Computed values

| Formula | Symmetry | System | Method | Density of electronic states g(E) within roughly 0.4 eV on either side of the Fermi level [states/eV per atom] |
|---|---|---|---|---|
| rhombohedral ordered Sn0.125Ge0.875 | R3m, no. 160 | - | PBE | 0.068 |
| tetragonal Ta2Co | I4/mcm, no. 140 | Fe_Co, 12.5% Fe doping, -1% biaxial strain in the (001) plane | optB88-vdW | 0.937 |
| tetragonal LaAu2Si2 | I4/mmm, no. 139 | at a (001) biaxial strain of -1% | r2SCAN | 0.243 |
| hexagonal tin | P63/mmc, no. 194 | Sb_Sn (site 1 of 2), x_Sb = 3.12% | PBEsol | 0.157 |
| vanadium aluminum carbide MAX phase | - | B_C, substitution level 1/8 | PBEsol | 0.533 |
| trigonal WSiC2 | P3m1, no. 156 | - | vdW-DF-cx | 0.340 |
| trigonal SnPtSe4 | P-3m1, no. 164 | V_Se^0 (next to 3 Sn), 24-atom supercell | rev-vdW-DF2 | 0.151 |
| tetragonal Pb2TiVO6 | P4/mmm, no. 123 | - | WC | 0.259 |